Computed values

With r2SCAN meta-GGA, we obtain for the (0001) facet of β-Sn<sub>3</sub>N<sub>4</sub> (6.9 Å film) an electron affinity of 5.44 eV.